Simulation summary

With PBEsol, we obtain for Ti4HfCN4 (R3m) (-2.25% biaxial strain in the (0001) plane, other dimensions held) an average nearest-neighbor distance of 2.102 angstrom, a minimum first-shell distance around Hf of 2.168 angstrom and a maximum first-shell bond length around hafnium of 2.175 angstrom.

With PBE, we obtain for orthorhombic TiTaSi4 (F222) (under uniaxial strain of -2.4% in the [100] direction, other dimensions fixed) an average nearest-neighbor distance of 2.533 angstrom, a minimum first-shell distance around Ta of 2.582 angstrom and a maximum first-shell bond length around tantalum of 2.827 angstrom.

Calculations on monoclinic ordered Sn0.25Si0.75 (C2) (constrained to the GeSi3 lattice) with PBE yield an average nearest-neighbor distance of 2.381 angstrom and a ⟨d⟩ from the Sn site to its 4 NNs of 2.624 angstrom.

With PBEsol, we obtain for 4H-ZnS (P63mc) (+1.5% [11-20]/[1-100] shear strain) an average nearest-neighbor distance of 2.317 angstrom, a minimum first-shell distance around S of 2.316 angstrom and a maximum first-shell bond length around sulfur of 2.324 angstrom.

With PBE, we obtain for monoclinic BiGa3N4 (Pm) (constrained to the InGa3N4 lattice) an average nearest-neighbor distance of 1.953 angstrom and a ⟨d⟩ from the Bi site to its 4 NNs of 2.294 angstrom.

Calculations on cubic Hf3Cu (Pm-3m) with r²SCAN (remark: doubtful) yield an average nearest-neighbor distance of 3.003 angstrom and a ⟨d⟩ from the Hf site to its 12 NNs of 3.003 angstrom.

Calculations on Ce2TiO6 (P-3m1) (on the lattice of Ce2ZrO6) with PBEsol yield an average nearest-neighbor distance of 2.190 angstrom and a ⟨d⟩ from the Ti site to its 8 NNs of 2.173 angstrom.

Calculations on tetragonal La2PdO4 (I4/mmm) (constrained to the La2CuO4 lattice) with PBEsol yield an average nearest-neighbor distance of 2.073 angstrom and a ⟨d⟩ from the Pd site to its 4 NNs of 1.885 angstrom.

With PBEsol, we obtain for monoclinic ordered SnS0.5Te0.5 (Pm) ((010)-plane biaxial strain: +1.5%, cell clamped out of plane) an average nearest-neighbor distance of 2.765 angstrom, a minimum first-shell distance around S of 2.627 angstrom and a maximum first-shell bond length around sulfur of 2.726 angstrom.

Calculations on orthorhombic ZnInAlO4 (Imma) (+3.38% [100]/[001] shear strain) with r²SCAN yield an average nearest-neighbor distance of 1.967 angstrom, a minimum first-shell distance around In of 2.119 angstrom and a maximum first-shell bond length around indium of 2.163 angstrom.

Calculations on monoclinic ordered Ge0.125Si0.875 (Pm) (constrained to the SnSi7 lattice) with r²SCAN yield an average nearest-neighbor distance of 2.404 angstrom and a ⟨d⟩ from the Ge site to its 4 NNs of 2.442 angstrom.

With PBE, we obtain for tetragonal HfZrTiSiO8 (I-4m2) ((110)-plane biaxial strain: +2%, cell clamped out of plane) an average nearest-neighbor distance of 1.814 angstrom, a minimum first-shell distance around Si of 1.666 angstrom and a maximum first-shell bond length around silicon of 1.666 angstrom.

With r²SCAN, we obtain for Nb3Ir (Pm-3n) (+2.4% biaxial strain in the (001) plane, other dimensions held) an average nearest-neighbor distance of 2.684 angstrom, a minimum first-shell distance around Ir of 2.891 angstrom and a maximum first-shell bond length around iridium of 2.946 angstrom.

With PBEsol, we obtain for trigonal ordered Ta2.5Nb2.5N6 (P321) (constrained to the Ta5V5N12 lattice) an average nearest-neighbor distance of 2.070 angstrom and a ⟨d⟩ from the Nb site to its 6 NNs of 2.099 angstrom.

Calculations on orthorhombic NbZr3N4 (Cmmm) (+6.75% [001]/[100] shear strain) with PBE yield an average nearest-neighbor distance of 2.196 angstrom, a minimum first-shell distance around Zr of 2.199 angstrom and a maximum first-shell bond length around zirconium of 2.358 angstrom.

Calculations on rhombohedral InGaAl3As5 (R3m) ((0001)-plane biaxial strain: +1.5%, cell clamped out of plane) with PBE yield an average nearest-neighbor distance of 2.510 angstrom, a minimum first-shell distance around Al of 2.493 angstrom and a maximum first-shell bond length around aluminum of 2.538 angstrom.

With PBE, we obtain for monoclinic K2Ge2Se5 (P21/m) (+6.75% [001]/[010] shear strain) an average nearest-neighbor distance of 2.568 angstrom, a minimum first-shell distance around Ge of 2.303 angstrom and a maximum first-shell bond length around germanium of 2.427 angstrom.

Calculations on orthorhombic ordered Cu3Al0.5Ga0.5 (Pmm2) (constrained to the Cu6AlSn lattice) with PBEsol yield an average nearest-neighbor distance of 2.610 angstrom and a ⟨d⟩ from the Ga site to its 12 NNs of 2.638 angstrom.

With r²SCAN, we obtain for orthorhombic SrBaTi2O6 (Amm2) (remark: doubtful) an average nearest-neighbor distance of 2.061 angstrom.

Calculations on cubic HfN (Fm-3m) (constrained to the TiN lattice) with PBE yield an average nearest-neighbor distance of 2.125 angstrom and a ⟨d⟩ from the Hf site to its 6 NNs of 2.125 angstrom.

Calculations on tetragonal ordered Hf0.4Zr0.6N (I4/mmm) (constrained to the Hf2Ti3N5 lattice) with PBEsol yield an average nearest-neighbor distance of 2.161 angstrom and a ⟨d⟩ from the Zr site to its 6 NNs of 2.178 angstrom.

Calculations on orthorhombic VTaO4 (Cmmm) ((100)-plane biaxial strain: +1%, cell clamped out of plane) with PBE yield an average nearest-neighbor distance of 2.009 angstrom, a minimum first-shell distance around V of 2.016 angstrom and a maximum first-shell bond length around vanadium of 2.089 angstrom.

With LDA, we obtain for orthorhombic ordered Hf0.5Ti0.5Si (Pmc21) ((001)-plane biaxial strain: +4.5%, cell clamped out of plane) an average nearest-neighbor distance of 2.591 angstrom, a minimum first-shell distance around Hf of 2.692 angstrom and a maximum first-shell bond length around hafnium of 2.953 angstrom.

With PBE, we obtain for cubic Ru2FeSi (Fm-3m) (constrained to the Ru2GeSi lattice) an average nearest-neighbor distance of 2.588 angstrom and a ⟨d⟩ from the Fe site to its 8 NNs of 2.588 angstrom.